First-principles data

Na3Cl2I in #164, neutral sodium vacancy (VNa) (next to 6 Cl), 24-atom cell by PBE -> mean outward shift of the defect site's first shell of neighbours 0.118 Å, largest shift of a host atom 0.287 Å
WSe2 (tungsten(IV) selenide) in #194, neutral selenium vacancy (VSe), under -3% of biaxial strain in the (0001) plane, 24-atom cell by PBE+D3(BJ) -> mean outward shift of the defect site's first shell of neighbours -0.075 Å, largest shift of a host atom 0.097 Å
ordered Si0.5Sn0.25Ge0.25 in #25, neutral tin vacancy (VSn) (site 1 of 2), 24-atom cell by PBEsol -> mean outward shift of the defect site's first shell of neighbours -0.769 Å, largest shift of a host atom 2.501 Å
ordered PtS0.4Se1.6 in #164, neutral selenium antisite on the sulfur site (SeS), 45-atom cell by PBE+D3(BJ) -> mean outward shift of the defect site's first shell of neighbours 0.042 Å, largest shift of a host atom 0.054 Å
ordered CdS0.75Se0.25 in #25, neutral cadmium vacancy (VCd) (next to 4 S), 32-atom cell by r²SCAN -> mean outward shift of the defect site's first shell of neighbours -0.059 Å, largest shift of a host atom 0.104 Å
L11 NiCu in #166, neutral nickel vacancy (VNi), 32-atom cell by PBEsol -> mean outward shift of the defect site's first shell of neighbours -0.019 Å, largest shift of a host atom 0.038 Å
ScNbSi2 in #26, neutral silicon vacancy (VSi) (next to 4 Nb, 3 Sc and 2 Si), 32-atom cell by PBE -> mean outward shift of the defect site's first shell of neighbours -0.028 Å, largest shift of a host atom 0.229 Å
CoPtCu6 in #123, neutral copper antisite on the platinum site (CuPt), 32-atom cell by PBE -> mean outward shift of the defect site's first shell of neighbours -0.034 Å, largest shift of a host atom 0.039 Å
Si2CGe in Cm, neutral C vacancy (site 2 of 3), 36-atom cell by PBEsol -> mean outward shift of the defect site's first shell of neighbours -0.087 Å, largest shift of a host atom 0.523 Å
ScCo6InN2 in #123, neutral scandium vacancy (VSc), 40-atom cell by PBEsol -> mean outward shift of the defect site's first shell of neighbours -0.001 Å, largest shift of a host atom 0.026 Å
Al7P3As2Sb2 in R3m, neutral As vacancy (site 2 of 2), 56-atom cell by r²SCAN -> mean outward shift of the defect site's first shell of neighbours -0.317 Å, largest shift of a host atom 0.526 Å
AlBNP in #156, neutral boron antisite on the phosphorus site (BP), 36-atom cell by PBE+D3(BJ) -> mean outward shift of the defect site's first shell of neighbours -0.129 Å, largest shift of a host atom 0.129 Å
SiC3 in #160, neutral carbon antisite on the silicon site (CSi), under -0.75% of biaxial strain in the (0001) plane ({111} on the underlying cubic axes), 28-atom cell by PBEsol -> mean outward shift of the defect site's first shell of neighbours -0.197 Å, largest shift of a host atom 0.203 Å
HfTaTe4 in #164, neutral tantalum vacancy (VTa), 24-atom cell by r²SCAN+D3(BJ) -> mean outward shift of the defect site's first shell of neighbours -0.056 Å, largest shift of a host atom 0.088 Å
ZnTe (zinc telluride) in #216, neutral tellurium antisite on the zinc site (TeZn), 32-atom cell by r²SCAN -> mean outward shift of the defect site's first shell of neighbours 0.314 Å, largest shift of a host atom 0.420 Å
TlBiSeTe in #160, neutral tellurium antisite on the selenium site (TeSe), 28-atom cell by LDA -> mean outward shift of the defect site's first shell of neighbours 0.118 Å, largest shift of a host atom 0.181 Å